Computed values

Within r2SCANh, As8 Ge1 O32 Sr3 Zr4 (Cm) is found to have a theoretical density of 4.08 g/cm³ and an energy relative to the most stable decomposition products of 61 meV atom⁻¹.
Within r2SCAN+rVV10, Ag2Cd3Cl8 (C2/m) is found to have a theoretical density of 4.42 g/cm³, an energy relative to the most stable decomposition products of 16 meV atom⁻¹ and a cohesive energy of 2.78 eV per atom.
Within r2SCAN, MnRhAs (P-62m) is found to have a theoretical density of 8.58 g/cm³, an energy relative to the most stable decomposition products of -19 meV atom⁻¹, a cohesive energy of 4.36 eV per atom and a N(E_F) of 0.54 per eV per atom.
Within r2SCAN, Au1 Ni4 Zr1 (F-43m) is found to have a theoretical density of 11.15 g/cm³, an energy relative to the most stable decomposition products of -106 meV atom⁻¹, a cohesive energy of 5.05 eV per atom and a N(E_F) of 0.46 per eV per atom.
Within r2SCAN+rVV10, γ-In2Se3 (P61) is found to have a theoretical density of 5.35 g/cm³, an energy relative to the most stable decomposition products of -21 meV atom⁻¹ and a cohesive energy of 3.34 eV per atom. As measured, In2Se3 (P63/mmc) has a density of 5.67 g/cm³. As measured, In2Se3 (phase not stated) has a cohesive energy of 3.05 eV per atom (heats of formation).
Na1 S3 Tl1 (Cmc21) was studied in r2SCAN+rVV10, where its theoretical density equals 4.43 g/cm³, its energy relative to the most stable decomposition products equals 87 meV atom⁻¹ and its cohesive energy equals 3.02 eV per atom.
Within r2SCAN, Mg3 Pd3 Zn2 (Immm) is found to have a theoretical density of 7.07 g/cm³, an energy relative to the most stable decomposition products of 22 meV atom⁻¹, a cohesive energy of 3.11 eV per atom and a N(E_F) of 0.24 per eV per atom.
Hf24 In1 Si15 (Imm2) was studied in r2SCAN, where its theoretical density equals 11.01 g/cm³, its energy relative to the most stable decomposition products equals 27 meV atom⁻¹, its cohesive energy equals 6.41 eV per atom and its N(E_F) equals 0.63 per eV per atom.
Co2 Ge3 Sm3 (Cmcm) was studied in r2SCAN, where its theoretical density equals 8.12 g/cm³, its energy relative to the most stable decomposition products equals 45 meV atom⁻¹ and its N(E_F) equals 0.33 per eV per atom.
Hf1 Ni2 Si1 (Pnma) was studied in r2SCAN, where its theoretical density equals 10.10 g/cm³, its energy relative to the most stable decomposition products equals 47 meV atom⁻¹, its cohesive energy equals 5.86 eV per atom and its N(E_F) equals 0.45 per eV per atom.
Within r2SCAN+rVV10, Cu1 Rb1 Te3 Th1 (Cmcm) is found to have a theoretical density of 6.17 g/cm³, an energy relative to the most stable decomposition products of -27 meV atom⁻¹ and a cohesive energy of 4.27 eV per atom.
Cu2 Ga2 Hf1 Zr1 (P-6m2) was studied in r2SCAN, where its theoretical density equals 9.11 g/cm³, its energy relative to the most stable decomposition products equals -2 meV atom⁻¹, its cohesive energy equals 4.74 eV per atom and its N(E_F) equals 0.23 per eV per atom.